Calculated properties

compound; symmetry; functional; color coordinate L*; redness (a*); CIELAB b*; chroma C*
TiMnNi2Ir2Al2; P-4m2; r2SCAN; 79; 0.00; 5; 5
Sr4AuBi2; R-3m; r2SCAN+rVV10; 67; -1; -16; 16
La2GaGe2; C2/m; r2SCAN; 75; -1; 1; 1
Mg7Zn; I4/mmm; r2SCAN; 96; 0.00; 0.00; 0.00
Zr2Ni2In; Cmmm; r2SCAN; 77; -1; 0.00; 1
YRhB4; I4/mmm; r2SCAN; 75; -1; 6; 6
Ni8Ga2Sb; C2/m; r2SCAN; 79; 1; 10; 10
Ca2In6Sn; P-3m1; r2SCAN; 86; 2; -1; 2
Ti2TaIr3; Pmma; r2SCAN; 78; 2; -1; 2
AgPb2Cl6; P42/mnm; r2SCAN+rVV10; 37; -1; -1; 1
Hf8Al; I4/mmm; r2SCAN; 79; 0.00; 7; 7
WMo; C2/m; r2SCAN; 80; 1; 1; 1
ScAlSi2; I-4m2; r2SCAN; 83; 2; -3; 4
YScRu; I4mm; r2SCAN; 74; 1; 3; 4
MgZrPtZn; F-43m; r2SCAN; 76; -5; 7; 8
BaLaPd2; P21/m; r2SCAN; 73; 2; 4; 5